Simulation summary

gaseous CoF4⁺, septet, cation of: cobalt tetrafluoride by ωB97M-V//ωB97X-D3(BJ) (remark: the triplet is spin-contaminated, so the true gap may differ much; a ground state's spin is unsure) => electronic energy of the triplet relative to the septet 0.35 eV
gaseous Mo(MeCp)⁻, septet, anion of: (methylcyclopentadienyl)molybdenum by r²SCAN-D4//ωB97X-D3(BJ) => electronic energy of the triplet relative to the septet 0.77 eV